DFT results

vacuum-separated ZrO2 (011) slab containing 8 cation layers and constructed from the monoclinic structure (space group P21/c), surface loading of 3 HCl for every 38 Å² of each face / one-shot HSE06 on r2SCAN+rVV10 orbitals and geometries (remark: not checked against measurements; sensitive to the arrangement of H; the k-mesh can miss a band edge) / electron affinity (from the bulk band edge, mean of both faces): 3.44 eV
slab model of the orthorhombic Pca21 HfO2 (010) surface (free-standing, 6 cation layers), polar c axis, +1.5% in-plane biaxial strain, unpassivated / one-shot HSE06 on r2SCAN+rVV10 orbitals and geometries (remark: not checked against measurements; it may have no barrier to the lower form; only metastable; the k-mesh can miss a band edge) / electron affinity (from the bulk band edge, mean of both faces): 2.54 eV